Simulation summary

crystal  space group  theory  lattice contribution to the thermal conductivity at 300 K, maximized over direction (Boltzmann equation, r2SCAN functional) [W/(m K)]
Rb4Pt3S5  Fmmm  r2SCAN  1.61